DFT results

Formula  Symmetry  Theory  Calculated density [g/cc]  Average nearest-neighbor distance [Å]  Unit-cell parameter a [Å]  Lattice parameter b [Å]  Cell length c [Å]
orthorhombic GeH4  Cmcm  r2SCAN+rVV10  3.019  1.063  3.912  10.28  4.195